Computed values

EuB4O7 (Pmn21) was studied in r2SCAN and HSE06, where its elastic constant (C11) equals 306 GPa, its elastic constant (C12) equals 87.6 GPa, its elastic constant (C13) equals 70.0 GPa, its elastic constant (C22) equals 352 GPa, its elastic constant (C23) equals 60.9 GPa and its elastic constant (C33) equals 377 GPa.
Ga7S10 (R32) was studied in DFT-r2SCAN, where its elastic constant (C11) equals 50.9 GPa, its elastic constant (C12) equals 10.6 GPa, its elastic constant (C13) equals 11.3 GPa, its elastic constant (C33) equals 80.6 GPa, its elastic constant (C44) equals 22.1 GPa and its elastic constant (C14) equals -2.7 GPa.
Sr3Ga3Ge2TaO14 (P321) was studied in DFT-r2SCAN, where its elastic constant (C11) equals 150 GPa, its elastic constant (C12) equals 68.2 GPa, its elastic constant (C13) equals 73.8 GPa, its elastic constant (C33) equals 197 GPa, its elastic constant (C44) equals 52.4 GPa and its elastic constant (C14) equals -5.7 GPa.
Within DFT-r2SCAN, Dy3WO6(BO3) (P63) is found to have an elastic constant (C11) of 232 GPa, an elastic constant (C12) of 91.0 GPa, an elastic constant (C13) of 87.1 GPa, an elastic constant (C33) of 255 GPa and an elastic constant (C44) of 60.7 GPa.
Within DFT-r2SCAN, Al2CaAs2O7 (No. 155) is found to have an elastic constant (C11) of 154 GPa, an elastic constant (C12) of 74.6 GPa, an elastic constant (C13) of 30.1 GPa, an elastic constant (C33) of 120 GPa, an elastic constant (C44) of 16.1 GPa and an elastic constant (C14) of 4.2 GPa.
Within DFT-r2SCAN, WZn2MgO6 (No. 146) is found to have an elastic constant (C15) of 1.4 GPa.
GaMoO4 (I41md) was studied in r2SCAN+U and HSE06, where its elastic constant (C11) equals 410 GPa, its elastic constant (C12) equals 81.8 GPa, its elastic constant (C13) equals 162 GPa, its elastic constant (C33) equals 362 GPa, its elastic constant (C44) equals 118 GPa and its elastic constant (C66) equals 59.1 GPa.
GaAgP2S6 (No. 5) was studied in r2SCAN+rVV10 and r2SCAN, where its elastic constant (C44) equals 6.8 GPa, its elastic constant (C55) equals 7.6 GPa, its elastic constant (C66) equals 36.0 GPa, its elastic constant (C15) equals 1.0 GPa, its elastic constant (C25) equals -1.5 GPa and its elastic constant (C35) equals -0.4 GPa.
Within DFT-r2SCAN, beta-BaP2O6 is found to have an elastic constant (C44) of 15.5 GPa, an elastic constant (C55) of 29.6 GPa and an elastic constant (C66) of 26.9 GPa.
Within DFT-r2SCAN, Rb3VO8C (No. 8) is found to have an elastic constant (C44) of 16.0 GPa, an elastic constant (C55) of 14.5 GPa, an elastic constant (C66) of 6.7 GPa, an elastic constant (C15) of 1.3 GPa, an elastic constant (C25) of 0.3 GPa and an elastic constant (C35) of -0.1 GPa.
Within r2SCAN+rVV10 and r2SCAN, ordered Zr0.5Ti0.5S3 (No. 6) is found to have an elastic constant (C44) of 20.3 GPa, an elastic constant (C55) of 10.1 GPa, an elastic constant (C66) of 32.9 GPa, an elastic constant (C15) of -0.2 GPa, an elastic constant (C25) of 0.6 GPa and an elastic constant (C35) of 1.7 GPa.
Within DFT-r2SCAN, rippite (NbKSi2O7) is found to have an elastic constant (C11) of 268 GPa, an elastic constant (C12) of 123 GPa, an elastic constant (C13) of 50.7 GPa, an elastic constant (C33) of 113 GPa, an elastic constant (C44) of 46.1 GPa and an elastic constant (C66) of 75.7 GPa.
GeSiO4 (P3121) was studied in DFT-r2SCAN, where its elastic constant (C11) equals 73.3 GPa, its elastic constant (C12) equals 20.6 GPa, its elastic constant (C13) equals 22.6 GPa, its elastic constant (C33) equals 112 GPa, its elastic constant (C44) equals 46.9 GPa and its elastic constant (C14) equals 6.6 GPa.
Within PBEsol+U, ScNi2SbO6 (No. 146) is found to have an elastic constant (C15) of -3.6 GPa.
ZnCa2P2 (No. 36) was studied in DFT-r2SCAN, where its elastic constant (C11) equals 141 GPa, its elastic constant (C12) equals 37.2 GPa, its elastic constant (C13) equals 33.0 GPa, its elastic constant (C22) equals 100 GPa, its elastic constant (C23) equals 40.4 GPa and its elastic constant (C33) equals 78.4 GPa.
Within PBEsol+U, TaTiO4 (No. 109) is found to have an elastic constant (C11) of 460 GPa, an elastic constant (C12) of 33.5 GPa, an elastic constant (C13) of 151 GPa, an elastic constant (C33) of 365 GPa, an elastic constant (C44) of 93.3 GPa and an elastic constant (C66) of 40.3 GPa.
Within DFT-r2SCAN, Al2GaAs3 (No. 9) is found to have an elastic constant (C44) of 40.7 GPa, an elastic constant (C55) of 40.5 GPa, an elastic constant (C66) of 49.6 GPa, an elastic constant (C15) of 12.9 GPa, an elastic constant (C25) of -12.9 GPa and an elastic constant (C35) of 0.0 GPa.
Within r2SCAN+rVV10 and r2SCAN, AgDyTe2 (No. 113) is found to have an elastic constant (C11) of 71.1 GPa, an elastic constant (C12) of 34.3 GPa, an elastic constant (C13) of 39.5 GPa, an elastic constant (C33) of 65.8 GPa, an elastic constant (C44) of 28.2 GPa and an elastic constant (C66) of 39.7 GPa.
BeZn2O3 (No. 44) was studied in DFT-r2SCAN, where its elastic constant (C44) equals 98.1 GPa, its elastic constant (C55) equals 88.4 GPa and its elastic constant (C66) equals 33.6 GPa.
Within DFT-r2SCAN, Ho4Na5Si4O16F (No. 82) is found to have an elastic constant (C11) of 192 GPa, an elastic constant (C12) of 88.3 GPa, an elastic constant (C13) of 76.8 GPa, an elastic constant (C33) of 229 GPa, an elastic constant (C44) of 57.1 GPa and an elastic constant (C66) of 51.9 GPa.
Within r2SCAN and HSE06, Ba2MnSe2F2 (P-4m2) is found to have an elastic constant (C11) of 94.8 GPa, an elastic constant (C12) of 25.2 GPa, an elastic constant (C13) of 39.1 GPa, an elastic constant (C33) of 60.5 GPa, an elastic constant (C44) of 33.4 GPa and an elastic constant (C66) of 21.1 GPa.
CsCdN3O6 (No. 146) was studied in DFT-r2SCAN, where its elastic constant (C11) equals 53.7 GPa, its elastic constant (C12) equals 26.5 GPa, its elastic constant (C13) equals 25.8 GPa, its elastic constant (C33) equals 51.3 GPa, its elastic constant (C44) equals 15.9 GPa and its elastic constant (C14) equals 2.8 GPa.
Mg2MnN3 (Cmc21) was studied in r2SCAN and HSE06, where its elastic constant (C11) equals 250 GPa, its elastic constant (C12) equals 107 GPa, its elastic constant (C13) equals 114 GPa, its elastic constant (C22) equals 243 GPa, its elastic constant (C23) equals 130 GPa and its elastic constant (C33) equals 101 GPa.
Bi14O16(SeO4)5 (C2) was studied in DFT-r2SCAN, where its elastic constant (C46) equals -0.7 GPa.
Within DFT-r2SCAN, BeHgS2 (No. 31) is found to have an elastic constant (C11) of 102 GPa, an elastic constant (C12) of 31.5 GPa, an elastic constant (C13) of 49.6 GPa, an elastic constant (C22) of 156 GPa, an elastic constant (C23) of 65.1 GPa and an elastic constant (C33) of 105 GPa.
Within DFT-r2SCAN, ZrCu4S4 (No. 121) is found to have an elastic constant (C11) of 132 GPa, an elastic constant (C12) of 51.0 GPa, an elastic constant (C13) of 62.4 GPa, an elastic constant (C33) of 111 GPa, an elastic constant (C44) of 34.0 GPa and an elastic constant (C66) of 46.9 GPa.
Within DFT-r2SCAN, ordered Hg0.5Zn0.5S (No. 33) is found to have an elastic constant (C11) of 98.2 GPa, an elastic constant (C12) of 55.1 GPa, an elastic constant (C13) of 44.5 GPa, an elastic constant (C22) of 101 GPa, an elastic constant (C23) of 46.6 GPa and an elastic constant (C33) of 121 GPa.
Within r2SCAN and HSE06, LiO3 (No. 44) is found to have an elastic constant (C44) of 20.3 GPa, an elastic constant (C55) of 22.6 GPa and an elastic constant (C66) of 20.3 GPa.
AgB4O6F (No. 5) was studied in DFT-r2SCAN, where its elastic constant (C46) equals 1.5 GPa.
Ca2TiO9P2 (No. 9) was studied in DFT-r2SCAN, where its elastic constant (C11) equals 205 GPa, its elastic constant (C12) equals 67.4 GPa, its elastic constant (C13) equals 72.6 GPa, its elastic constant (C22) equals 219 GPa, its elastic constant (C23) equals 83.9 GPa and its elastic constant (C33) equals 129 GPa.
Within DFT-r2SCAN, MgZn3O4 (Cm) is found to have an elastic constant (C11) of 199 GPa, an elastic constant (C12) of 111 GPa, an elastic constant (C13) of 112 GPa, an elastic constant (C22) of 210 GPa, an elastic constant (C23) of 119 GPa and an elastic constant (C33) of 199 GPa.
Within DFT-r2SCAN, HoAl3(BO3)4 (R32) is found to have an elastic constant (C11) of 423 GPa, an elastic constant (C12) of 214 GPa, an elastic constant (C13) of 99.6 GPa, an elastic constant (C33) of 280 GPa, an elastic constant (C44) of 75.9 GPa and an elastic constant (C14) of 26.0 GPa.